Computed values

At the r2SCAN-D4 on a saddle from the learned potential OrbMol-v2 level, the gas-phase ligand exchange RuOF4 + GeH4 → RuH(O)F3 + GeH3F (remark: not checked against measurements; DFT didn't confirm this saddle) shows a transition-state electronic energy relative to the separated reactants (singlet path) of 16.2 kJ/mol.

According to r2SCAN-D4 on a saddle from the learned potential OrbMol-v2, the oxidative addition RhH(PF3)3(g) + H2(g) → RhH3(PF3)3(g) (remark: not checked against measurements; DFT didn't confirm this saddle) has a transition-state electronic energy relative to the separated reactants (singlet path, step 1 of 2) of -10.3 kJ/mol.